Computed values

ZrTiN2 (space group C2/m), -1.5% uniaxial strain along [100]; MS2; electronic DOS in a window of about ±0.2 eV centered on the Fermi energy: 0.389 states/eV per atom
Ni3Cu7 (space group C2/m); vdW-DF2; electronic DOS in a window of about ±0.2 eV centered on the Fermi energy: 0.550 states/eV per atom
LaZnAg3Si2 (space group Amm2); vdW-DF-C09 (remark: doubtful: the k-mesh, or the interpolation on it, may be too coarse); electronic DOS in a window of about ±0.2 eV centered on the Fermi energy: 0.326 states/eV per atom
SnTe2 (space group P6_3mc), -1% biaxial strain in the (0001) plane; DFT-LDA (remark: doubtful: it relaxed to a cell whose proportions differ from the given one's by over 8%); electronic DOS in a window of about ±0.2 eV centered on the Fermi energy: 0.520 states/eV per atom; strain energy per atom: 1.326 meV per atom; average in-plane stress (tensile positive): -0.659 GPa
Cr3Mn (space group Cmcm); GGA-PBEsol; electronic DOS in a window of about ±0.2 eV centered on the Fermi energy: 1.181 states/eV per atom
Cd2Si (space group Fm-3m); DFT-LDA; electronic DOS in a window of about ±0.2 eV centered on the Fermi energy: 0.257 states/eV per atom; Fermi velocity averaged over the Fermi surface: 9.446 10⁵ m/s
CoCu3Al6 (space group P3m1); WC; electronic DOS in a window of about ±0.2 eV centered on the Fermi energy: 0.190 states/eV per atom
Rb2Sc2Bi2S (space group I4/mmm), on the lattice of Cs2Sc2Bi2S; r2SCAN+rVV10; electronic DOS in a window of about ±0.2 eV centered on the Fermi energy: 0.196 states/eV per atom
NbW2Ge2Si4 (space group Fmm2); r2SCAN meta-GGA; electronic DOS in a window of about ±0.2 eV centered on the Fermi energy: 0.270 states/eV per atom; Hill shear modulus: 164.0 GPa; polycrystalline Young's modulus (Hill): 386.6 GPa; ν (Hill average): 0.179; polycrystalline longitudinal sound velocity: 6.735 km/s; polycrystalline shear wave velocity: 4.212 km/s
NbWMoS6 (space group P3m1); rVV10; electronic DOS in a window of about ±0.2 eV centered on the Fermi energy: 0.318 states/eV per atom; Hill shear modulus: 34.59 GPa; polycrystalline Young's modulus (Hill): 86.56 GPa; elastic stiffness c11: 200.0 GPa; elastic stiffness c12: 59.05 GPa; elastic stiffness c13: 14.91 GPa
D022 TaPd3 (space group I4/mmm), at 10 GPa; r2SCAN meta-GGA; electronic DOS in a window of about ±0.2 eV centered on the Fermi energy: 0.326 states/eV per atom; Fermi velocity averaged over the Fermi surface: 5.722 10⁵ m/s
SbBi3 (space group Im-3m); r2SCAN meta-GGA; electronic DOS in a window of about ±0.2 eV centered on the Fermi energy: 0.536 states/eV per atom
La3In2Ga (space group P-3m1), -0.8% biaxial strain in the (11-20) plane; HSE06 hybrid DFT; electronic DOS in a window of about ±0.2 eV centered on the Fermi energy: 0.332 states/eV per atom; strain energy per atom: 1.381 meV per atom; average in-plane stress (tensile positive): -0.920 GPa
TiNi4S4 (space group I-42m); HSE06 hybrid DFT; electronic DOS in a window of about ±0.2 eV centered on the Fermi energy: 0.522 states/eV per atom
Ni2Ag2Cu3Al3 (space group Cm), at 6 GPa; DFT-LDA; electronic DOS in a window of about ±0.2 eV centered on the Fermi energy: 0.376 states/eV per atom
Hf2CrMn3 (space group R-3m), +2.4% biaxial strain in the (10-10) plane; r2SCAN meta-GGA (remark: doubtful); electronic DOS in a window of about ±0.2 eV centered on the Fermi energy: 0.533 states/eV per atom; spin polarisation of the electronic states near the Fermi level: 35.49 %; maximum local spin moment: 2.330 Bohr magnetons
RbAg3I6 (space group Cmmm); WC; electronic DOS in a window of about ±0.2 eV centered on the Fermi energy: 0.512 states/eV per atom
Y2AsSb (space group P3m1), at 1.5 GPa; AM05; electronic DOS in a window of about ±0.2 eV centered on the Fermi energy: 0.176 states/eV per atom
Ca2Ir4InGe3 (space group P-4m2); HSEsol; electronic DOS in a window of about ±0.2 eV centered on the Fermi energy: 0.330 states/eV per atom
Ru5Ge (space group Cmmm), on the lattice of Ni5Ge; optPBE-vdW; electronic DOS in a window of about ±0.2 eV centered on the Fermi energy: 0.858 states/eV per atom
KMn2S2 (space group I4/mmm); MS-PBEl (remark: doubtful); electronic DOS in a window of about ±0.2 eV centered on the Fermi energy: 0.663 states/eV per atom; spin polarisation of the electronic states near the Fermi level: -11.32 %; maximum local spin moment: 2.101 Bohr magnetons
In3Al2N4Sb (space group R3m), at 1.5 GPa; DFT-LDA; electronic DOS in a window of about ±0.2 eV centered on the Fermi energy: 0.166 states/eV per atom
Sb3Ga2N5 (space group I-4m2); DFT-LDA; electronic DOS in a window of about ±0.2 eV centered on the Fermi energy: 0.221 states/eV per atom
Gd3S2F4 (space group I4/mmm); WC (remark: doubtful: the average over energy may be far from the value at the Fermi level itself, and can even change the other way); electronic DOS in a window of about ±0.2 eV centered on the Fermi energy: 2.717 states/eV per atom
TiCoCu (space group I4mm), +2.4% biaxial strain in the (001) plane, other dimensions held; r2SCAN meta-GGA; electronic DOS in a window of about ±0.2 eV centered on the Fermi energy: 0.665 states/eV per atom; Fermi velocity averaged over the Fermi surface: 2.495 10⁵ m/s; spin polarisation of the electronic states near the Fermi level: -47.43 %; maximum local spin moment: 1.370 Bohr magnetons; strain energy per atom: 15.34 meV per atom; average in-plane stress (tensile positive): 7.831 GPa
Pb2Si3C2Ge3 (space group R3m), on the lattice of Hf2Si3C2Ge3; MS2; electronic DOS in a window of about ±0.2 eV centered on the Fermi energy: 0.222 states/eV per atom
NbMoCN (space group P3m1); HSE06 hybrid DFT; electronic DOS in a window of about ±0.2 eV centered on the Fermi energy: 0.229 states/eV per atom
SrHg2InBi (space group C2/m), +1% biaxial strain in the (010) plane; LAK (remark: doubtful); electronic DOS in a window of about ±0.2 eV centered on the Fermi energy: 0.199 states/eV per atom
CuAsSe4 (space group C2/m); rev-vdW-DF2; electronic DOS in a window of about ±0.2 eV centered on the Fermi energy: 0.543 states/eV per atom
KRuO3 (space group R-3), +4.5% biaxial strain in the (0001) plane; OFR2 (remark: doubtful: the average over energy may be far from the value at the Fermi level itself, and can even change the other way); electronic DOS in a window of about ±0.2 eV centered on the Fermi energy: 0.559 states/eV per atom
Cu4AuIn (space group C2/m); r2SCAN meta-GGA; electronic DOS in a window of about ±0.2 eV centered on the Fermi energy: 0.288 states/eV per atom
Sc2Bi2TeSe (space group P4mm), +2% biaxial strain in the (100) plane; r2SCAN+rVV10; electronic DOS in a window of about ±0.2 eV centered on the Fermi energy: 0.109 states/eV per atom; strain energy per atom: 4.482 meV per atom; average in-plane stress (tensile positive): 1.418 GPa